DFT results

Eu₃Ge₂Si₃ (P6̄2c); PBE+U; cell length a 7.221 Å; cell parameter along the c axis 8.924 Å
wurtzite aluminum antimonide, +1.5% biaxial strain parallel to (0001); GW (G₀W₀@LDA); calculated min. direct gap 1.082 eV; vs experiment: unstrained AlSb (F-43m): smallest direct gap 2.15 eV
AlYN₂ (R3̄m); GGA-PBE; formation energy per atom -1.26 eV per atom
CdZn3Te4 (P-43m); GGA-PBEsol; volume 29.5 Å³/atom
MgKSb (P4/nmm); r²SCAN; formation energy per atom -0.74 eV per atom
CdHgTe₂ (P6₃mc); r2SCAN+rVV10 (remark: doubtful: it includes the strain energy of another functional's geometry); formation energy per atom -0.32 eV per atom
CoPdZnIn (F-43m), at 4 GPa; r2SCAN+rVV10; electronic DOS g(E_F) 0.431 states/eV per atom; avg. Fermi velocity v_F 7.511 10⁵ m/s; spin polarisation of the electronic states near the Fermi level -36.57 %; largest local magnetic moment (spin contribution) 1.882 μ_B
WTiLi₂O₆ (R3), -1.2% [0001] uniaxial strain; RPBE; calculated min. direct gap 2.935 eV